Calculated properties

amorphous WO₃ with 4.1 OH/nm² (model of the native oxide on W), bis(tert-butylimido)bis(dimethylamido)molybdenum adsorbed, 1.46 nm² cell | r2SCAN+rVV10 (remark: one patch of a glass that a learned potential made) | supercell dipole moment change due to adsorption, positive when the positive end points to the vacuum 0.79 e Å | shift in the adsorption energy due to zero-point vibrations 0.12 eV | ΔS_ads (harmonic, 250 °C, 1 bar) -266 J/(mol K)
Si–Si bond cleavage in the silicon cluster model Si(SiH₃)F₂-SiH₃ by HF₂⁻ in the presence of NH₄⁺ in aqueous solution, 3 further explicit waters, etchant at 1 mol/L, its parts already together, associative path | ωB97M-V/C-PCM//B3LYP-D4 (remark: this method missed its lab check; rough, as its top isn't a saddle; B3LYP-D4 and ωB97M-V disagree, so the saddle may be misplaced) | Gibbs free energy barrier at 25 °C (largest rise from the reactants or any preceding minimum) 70.4 kJ/mol | per-bond log10 TST rate (rate in s⁻¹) for 1 M preassociated etchant at T = 25 °C 0.5
otherwise clean Si(001) surface in its 2×1 reconstruction under −1.5% in-plane strain, reaction SiH2Cl* → SiH2* + Cl* (decomposition of an adsorbed fragment; the group's Cl moves to a surface Si atom that is three or more bonds from its site, and its Si atom bonds to a surface Si atom that is two bonds from its site) at the two atoms of one dimer (Si-SiH2Cl and Si-Cl), 2.29 nm² cell | transition-state theory on r2SCAN+rVV10 (remark: this method missed its lab check on barriers; a state with two lone dangling bonds may have a lower, spin-polarized form) | log10[k(400 °C)/s⁻¹] 7.7 | log10[k(600 °C)/s⁻¹] 8.6 | log10[k(800 °C)/s⁻¹] 9.2 | log10[k(1000 °C)/s⁻¹] 9.6
amorphous InGaZnO4 (cooled at 3 K/ps), O atom (bonded to 2 In and 1 Zn; 3.73 Å from the defect) at interstitial H (charge -1; as a hydroxyl; nearest metals Zn at 2.3 Å, Zn at 2.6 Å, Zn at 2.6 Å, In at 2.7 Å and Zn at 2.9 Å) | LAK on r2SCAN geometries (remark: such values missed their lab check; a learned potential made the glass; metals trap two of the electrons, and in HSE06 such forms are almost never as stable as charge +1; includes a lasting rearrangement of the glass) | ¹⁷O quadrupole coupling constant (C_Q) 4.36 MHz
polar orthorhombic (Pca21) Hf₀.₅Zr₀.₅O₂ with La on 6.25% of the cation sites and compensating vacancies on 1.56% of the O sites, (001) film at +1% biaxial strain, one quasi-random Hf15Zr15La2O63 cell | r2SCAN+rVV10 | mean BEC of La 4.29 e | mean BEC of Hf 5.23 e | mean BEC of Zr 5.29 e | mean BEC of O -2.64 e
the aqueous equilibrium [SnF4(OH)2]²⁻ + HF ⇌ [SnF5(OH)]²⁻ + H2O | PBE0-D3(BJ)/SMD//B3LYP-D4 with 12 explicit outer waters (remark: not checked against measurements, and ωB97M-V/SMD's mean absolute error on binding constants is 1.8 log units) | log_10 K (25 °C) 4.6
4H-SiC (space group P6₃mc), substitutional F impurity at the C site neighboring N in an interstitial position, 4H polytype, charge +1, spin 1/2, on the hexagonal site of C, about Cs symmetry | r2SCAN on HSE06 geometries (remark: a lower, rearranged state exists) | sum of C atomic spin populations 0.22 electrons | sum of F atomic spin populations 0.09 electrons | sum of N atomic spin populations 0.67 electrons | sum of Si atomic spin populations 0.03 electrons
wurtzite Al0.75Sc0.25N with Si on 2.08% of the cation sites and C on 2.08% of the anion sites, stress-free, one quasi-random Al35Sc12SiCN47 cell, single domain | HSE (remark: the same calculation in r2SCAN+rVV10 missed its lab check) | piezoelectric modulus d33 15.7 pm/V | piezoelectric modulus d31 -5.7 pm/V | piezoelectric modulus d15 -2.3 pm/V | d33,f with in-plane substrate clamping, along c 9.61 pm/V
gas-phase dissociation Ni(MeCp) → Ni + MeCp | B2GP-PLYP-D3(BJ)//ωB97X-D3(BJ) (remark: not checked against measurements) | bond dissociation energy (BDE) at 0 K 2.75 eV
uncovered (0001) face of ruthenium, C atom (in C5H7CuO2; bonded to 3 H and C; C-C 1.50 Å) of the adsorbed product of the step Cu(acac)2 → Cu(acac)* + acac*, coverage 0.99 per nm² | PBEsol ΔSCF on r2SCAN+rVV10 geometries (remark: not checked against measurements; the product may have lower forms) | C 1s binding energy shift relative to C bonded to 4 H in gas-phase CH₄, with the work function of the adsorbate-free surface added -0.79 eV
amorphous In-Zn mixed oxide with a molar In-to-Zn ratio of 1:3, O atom (bonded to 4 Zn; 2.13 Å from the defect) at an O vacancy (charge 0; the missing O was bonded to 1 In and 3 Zn; nearest metals Zn at 1.7 Å, In at 1.9 Å, Zn at 1.9 Å, Zn at 2.2 Å and Zn at 3.0 Å) | r²SCAN (remark: such values missed their lab check; a learned potential made the glass; it may ionize in a larger cell) | ¹⁷O quadrupole coupling constant (C_Q) 3.06 MHz | quadrupolar asymmetry 0.17
clean InN(11-20), reaction Ga (adatom) + In (top layer) → Ga (top layer) + In (adatom) (an adatom's exchange into the top layer), 1.40 nm² cell | transition-state theory on r2SCAN+rVV10 (remark: not checked against measurements) | log10(k/s⁻¹) from an intermediate at 400 °C 3.6 | log10(k/s⁻¹) from an intermediate at 550 °C 5.2 | log10(k/s⁻¹) from an intermediate at 700 °C 6.3
Cu (space group Fm-3m), freestanding 2.28-nm-thick (110)-oriented thin film, 18 atomic layers, 300 K, current along [1-10] | r²SCAN (remark: not checked against measurements) | ballistic-limit G/W 34.1 G₀/nm | ballistic conductance per unit area 1.16 ×10¹⁵ S/m² | ballistic G/A as a fraction of the bulk value 0.988 | σ/σ_bulk (same constant τ) 0.936
amorphous Ga-Zn oxide (Ga:Zn = 1:5), O atom (bonded to 5 Zn; 3.92 Å from the defect) at an O vacancy holding one H (charge +1; as H on metal; the missing O was bonded to 4 Zn; nearest metals Zn at 1.7 Å, Zn at 2.1 Å, Zn at 2.8 Å, Zn at 3.2 Å and Zn at 3.6 Å) | r²SCAN (remark: not checked against measurements; a learned potential made the glass; includes a lasting rearrangement of the glass; without the cell's charged background, about 0.2 eV higher per unit of positive charge; with the core hole its sign may differ) | initial-state ΔBE(O 1s) vs. the O mean in the defect-free film -0.35 eV | ΔEB(O 1s, initial state) with respect to the same site in the defect-free cell 0.05 eV
bimolecular gas-phase insertion step SiH₂ + ZrF₄ → Zr(SiH₂F)F₃ | ωB97X-D3(BJ) | entropy of the singlet transition state for step 2 of 2 relative to the separated reactants at 298 K and 1 bar -144.4 J/(mol K) | ΔZPE‡ relative to separated reactants (singlet path, step 2 of 2) 14.7 kJ/mol
amorphous HfO2 with 6.7 OH per nm², reaction [C5H9O2]* + HfCp(NMe2)3 → NMe2* + [C5H9O2]Hf(C5H5)(NMe2)2* (HfCp(NMe2)3 = (cyclopentadienyl)tris(dimethylamido)hafnium) at a full inhibitor layer of pivalic acid (bound by tBuCOOH + OH* → C5H9O2* + H2O; 3.3 per nm²), less one molecule per cell,, 1.19 nm² cell, gas at 10 Pa | transition-state theory on r2SCAN+rVV10 (remark: not checked against measurements; an unconfirmed saddle; one patch of a glass that a learned potential made; with estimated vibrations) | Arrhenius activation energy of the reaction from the adsorbed state at 250 °C 2.01 eV | log10 of the frequency factor for reaction of the adsorbed molecule in s⁻¹ at 250 °C 9.5 | log10 k_fwd (k_fwd in s⁻¹, adsorbed reactant) at 250 °C -9.9 | log10 of the reaction probability at 250 °C -19.6
carbon adatom layer on the silicon-terminated TaSi₂(10-12) surface, 1.53 nm² cell | optB88-vdW//rev-vdW-DF2 (remark: not checked against measurements; the surface itself rearranges; lies above a mixture of thinner and denser layers in rev-vdW-DF2) | average formation energy per adsorbate at a coverage of 7.9 nm⁻², relative to gas-phase CH₄ and H₂ 2.01 eV | average formation energy per adsorbate at a coverage of 9.8 nm⁻², relative to gas-phase CH₄ and H₂ 2.06 eV
CuAl₂ (space group I4/mcm), vacancies created by randomly removing Al atoms, 11.9 per 100 lattice sites, or 18% of the Al sites | LDA on PBEsol geometries (remark: the lattice partly rebuilt itself on relaxing; a cell changed shape, which a film might not allow) | Fermi-level DOS per atom 0.31 states/(eV atom)
electron-impact cracking of CFBrI gas to CBrI⁺ + F + 2e⁻ | ωB97M-V//ωB97X-D3(BJ) (remark: not checked against measurements) | 0 K thermochemical limit for the reaction 12.79 eV
zinc-blende GaP (space group F-43m), B on P's site, charge -2, no free-carrier scattering, 1e20 defects/cm³ | r2SCAN + T-matrix and Boltzmann transport (remark: this method missed its lab check on dopants that give free carriers; the defect's scattering is probably a little low) | mean phonon-defect scattering rate at 0.5 THz (force-constant perturbation only) 0.00074 ns⁻¹ | mean phonon-defect scattering rate at 1 THz (force-constant perturbation only) 0.020 ns⁻¹ | mean phonon-defect scattering rate at 1.5 THz (force-constant perturbation only) 0.14 ns⁻¹ | mean phonon-defect scattering rate at 2 THz (force-constant perturbation only) 1.1 ns⁻¹ | mean phonon-defect scattering rate at 3 THz (force-constant perturbation only) 23 ns⁻¹
MoO₂(NH₂)Cl₂* dissociation to MoO₂(NH₂)Cl* and Cl* on the Mo/N termination of β-Mo₂N(001) | r2SCAN+rVV10//rev-vdW-DF2 (remark: this method puts whole depositions too far uphill) | ΔE of reaction with adsorbates at infinite separation -1.19 eV
V grown pseudomorphically on Mo(100) | RPBE (remark: the same calculation in r2SCAN+rVV10 missed its lab check on wetting) | energy per atom to add ML 1, referenced to strain-free bulk metal (negative if wetting) -0.48 eV | energy cost per atom of growing monolayer 2 from strain-free bulk metal 0.00 eV | energy cost per atom of growing monolayer 3 from strain-free bulk metal -0.14 eV | change in surface energy on adding the first monolayer, relative to the bulk metal -0.76 J m-2 | cohesive energy per atom of the first monolayer on the substrate, including film–substrate bonding, vs. free atoms (positive = bound) 5.31 eV | ΔE_bury per atom (first ML beneath one substrate layer) 0.28 eV
C11b MoSi2(100) with a flat, clean surface, primitive surface cell | LAK + Boltzmann transport (remark: the same calculation in r2SCAN missed its lab check on pure metals) | surface diffuseness 1 − p (0 = fully specular) 0.036 | surface-scattering contribution to the resistivity–thickness product per surface, thick-film limit, averaged over current directions 3.36 μΩ cm nm | dρ/d(1/t) per surface in the thick-film limit, J ∥ [010] 1.07 μΩ cm nm | dρ/d(1/t) per surface in the thick-film limit, J ∥ [001] 5.67 μΩ cm nm | degree of diffuse electron scattering 1 - p without relaxation (0 when purely specular) 0.049 | (ρ − ρ_bulk)·d per surface of a thick film in the fully diffuse limit 93.00 μΩ cm nm
a regular O atom near the interface of amorphous Al2O3 on amorphous InGa3Zn2O8, 4.0 Å into the amorphous InGa3Zn2O8 from interface 1, total charge +1, reaction: O-H → H on another O, sought towards the channel's middle | HISS (remark: one path at one site in one model; the products have a lower arrangement; not checked against measurements) | barrier height for the reverse reaction 0.67 eV | reaction energy, ΔE -0.61 eV
reaction IrCp(CO)2(g) + 2 Al(CH3)3(g) → IrAl(s) + Al(CH3)2Cp(g) + C2H4(g) + 2 CO(g) + 2 CH4(g) | ωB97M(2) with measured sublimation enthalpies and rev-vdW-DF2's formation energy of the solid (remark: the same calculation in ωB97M-V missed its lab check) | reaction enthalpy at 298 K -0.71 eV
a vacancy of Al at the 180° domain wall on (10-10) in wurtzite AlN, the zigzag inversion boundary IDB*, charge -3, one defect per 185 Å² of wall, wall moving held flat | PBEsol on r2SCAN+rVV10 geometries (remark: not checked against measurements; uncorrected for its images' field, which can attract the wall) | domain-wall step barrier through the defect, easier direction 3.766 eV | energy barrier for the domain wall to step through the defect in the harder direction 4.754 eV | ΔE_barrier for the DW to pass the defect, overall, easier direction 6.279 eV | maximum cumulative energy rise as the domain wall passes the defect, harder direction 6.280 eV
rock-salt ScBi (space group Fm-3m), r2SCAN structure | r²SCAN (remark: without dispersion, so weakly bound layers or chains may lie too far apart) | mean Fermi velocity vF 6.71 ×10⁵ m/s
α-cristobalite SiO2(101) with 4.9 Cl per nm², reaction aniline → NHPh* + H* (by N-H scission, opening one of the surface's Si-O bonds), 1.63 nm² cell | r2SCAN+rVV10 (remark: this method missed its lab check on barriers) | activation barrier relative to the adsorbed state 1.74 eV | transition-state energy referenced to the reactants at infinite separation 1.32 eV
WSi₂ (space group I4/mmm), C11b structure, under a constant hydrostatic pressure of 4 GPa, in tension along [001], other stresses relaxed, stress and strain counted from the hydrostatic state | r²SCAN | lowest vibrational frequency of a small supercell strained 5% in tension (rigid translations removed, imaginary shown as negative) 3.56 THz | lowest vibrational frequency of a small supercell strained 7.5% in tension (rigid translations removed, imaginary shown as negative) 2.36 THz
solid Zr(C16H20)(BH4)2 (C16H20 has SMILES CC(C)(c1ccc[cH-]1)C(C)(C)c1ccc[cH-]1), molecular crystal, space group P-1, 2 formula units per primitive cell | r2SCAN+rVV10//rev-vdW-DF2 (remark: the same calculation in rev-vdW-DF2 missed its lab check on differences between like compounds) | E_sub (no ZPE or thermal corrections) 134.0 kJ/mol | Δ_subH at 298 K (approximated by static Δ_subE − 2RT) 129.1 kJ/mol
gaseous ReOCl2, name: dichlorooxorhenium | B2GP-PLYP-D3(BJ)//ωB97X-D3(BJ) (remark: not checked against measurements; a ground state's spin is unsure) | adiabatic ionization energy 9.10 eV
amorphous In-Ga oxide (In:Ga = 2:1), H atom (neighbours Ga at 1.83 Å (which has 4 O), In at 2.03 Å (4 O), In at 2.43 Å (5 O); nearest O at 2.47 and 2.56 Å) at an O vacancy holding one H (charge 0; as H on metal; the missing O was bonded to 2 In and 1 Ga; nearest metals Ga at 1.9 Å, In at 2.2 Å, In at 2.3 Å, In at 3.4 Å and In at 3.5 Å) | LAK on r2SCAN geometries (remark: not checked against measurements; a learned potential made the glass; this form is never the stable one in HSE06) | ¹H isotropic hyperfine coupling constant 25.9 MHz | principal value of A(¹H) with the smallest magnitude 23.2 MHz | ¹H HFCC (intermediate-magnitude principal component) 24.0 MHz | principal ¹H hyperfine coupling constant of greatest magnitude 30.4 MHz